Calculated properties

With HSE06 on r2SCAN geometries, we obtain for an In atom (bonded to 5 O; to 6 O without the defect; 2.53 Å from the defect) at an O vacancy (charge 0; the missing O was bonded to 1 In, 1 Ga and 2 Zn; nearest metals Ga at 1.6 Å, Zn at 1.9 Å, Zn at 2.5 Å, In at 2.5 Å and Ga at 3.5 Å) in non-crystalline InGaZnO4 formed by cooling at 3 kelvin per picosecond (remark: such values missed their lab check, which had only other elements; a learned potential made the glass) a C_Q(¹¹⁵In) of -469 MHz.